Calculated properties

We ran r²SCAN+rVV10 on a Si atom (in SiH; bonded to H, and to 3 Mo of the surface; one of 2 alike) of the adsorbed product of the step Si2H6 → SiH3* + SiH3* on bare Mo(110) surface (surface coverage 0.89 nm⁻²) (remark: the product may have lower forms) and found that its bond length Si-H is 1.49 Å, its shortest bond length Si-Mo (to the surface) is 2.51 Å, its longest bond length Si-Mo (to the surface) is 2.53 Å and its height above the adsorbate-free surface's top heavy atom is 2.0 Å.
When a surface Si atom (bonded to H and Si, and to 2 C of the adsorbate; 2.4 Å above the adsorbate-free surface's top heavy atom) beside reacted InMe3 (split into CH3In (on Si) and 2 × CH3 (on Si)) on (2×1)-reconstructed Si(100) surface with each dimer atom capped by one H (surface coverage 0.85 nm⁻²) is calculated with r²SCAN+rVV10 (remark: other products may be lower), the bond length Si-H is 1.49 Å, the bond length Si-Si is 2.37 Å and the bond length Si-C (to the adsorbate) is 1.87 Å.